First-principles data

Q: What does PET-MAD-S 1.6 (machine-learned potential) give for a neutral Cu-on-Pt antisite in Pt2Pd9Cu [P4/mmm] (48-atom cell, from the pure elements)?
A: The formation energy is -0.09 eV.

Task: estimate the r2SCAN result for neutral Ge on the P site in NaGeP [P3m1, No. 156] (supercell of 72 atoms).
Answer: net spin moment of the cell 1 μB and largest spin moment on one atom 0.130 μB